r2SCAN on r2SCAN+rVV10 geometries run on Si(100)-(2×1) with every dimer capped by one OH and one H, the OH groups aligned on one side of the row, intact adsorbed SiMe3(NHSiMe3), areal coverage of 0.85 per square nanometer (remark: the surface is metastable, as it has a lower form) finished: vacuum level with the adsorbate relative to that of the adsorbate-free surface = -0.20 eV
r2SCAN on r2SCAN+rVV10 geometries run on α-cristobalite SiO₂(101) surface with 4.9 single silanol groups per nm², adsorbed product of the step O-AlMe2* + N2H4 → O-AlMe(NHNH2)* + CH4 (earlier: AlMe3 monomer binds at O-H and loses Me as CH4), areal coverage of 0.61 per square nanometer (remark: the product may have lower forms) finished: vacuum level with the adsorbate relative to that of the adsorbate-free surface = -0.56 eV
r2SCAN on r2SCAN+rVV10 geometries run on hydroxylated monoclinic HfO2(-111), with 2.3 terminal OH and 2.3 bridging OH per nm², intact adsorbed WCl6, coverage 0.76 per nm² (remark: at best metastable, as a reacted form is lower; a bond of the surface opens) finished: vacuum level with the adsorbate relative to that of the adsorbate-free surface = 0.51 eV
r2SCAN on r2SCAN+rVV10 geometries run on bare Ge(100), with buckled dimers (p(2×2)), intact adsorbed Pt(MeCp)Me3, coverage 0.78 per nm² (remark: partly dissociated, with a bond stretched by over 18%; at best metastable, as a reacted form is lower) finished: vacuum level with the adsorbate relative to that of the adsorbate-free surface = -0.54 eV
r2SCAN on r2SCAN+rVV10 geometries run on bare β-Si3N4(0001), adsorbed MgCp2 (with a ligand detached from its metal), coverage 0.67 per nm² (remark: the surface is metastable, as it has a lower form; partly dissociated, with a bond stretched by over 18%; at best metastable, as a reacted form is lower) finished: vacuum level with the adsorbate relative to that of the adsorbate-free surface = -0.93 eV
r2SCAN on r2SCAN+rVV10 geometries run on hydroxylated (1̄11) surface of monoclinic ZrO₂ with 4.5 bridging OH groups per nm², intact adsorbed PhSH, areal coverage of 0.75 per square nanometer (remark: at best metastable, as a reacted form is lower) finished: vacuum level with the adsorbate relative to that of the adsorbate-free surface = -0.28 eV
r2SCAN on r2SCAN+rVV10 geometries run on hydroxyl-covered (0001) face of alpha-Al₂O₃ bearing 15.3 bridged OH groups per square nanometre, reacted MoCl5 (turned into Cl5HMoO (with OH from the slab, with no bond to the surface)), areal coverage of 0.73 per square nanometer (remark: other products may be lower) finished: vacuum level with the adsorbate relative to that of the adsorbate-free surface = 1.86 eV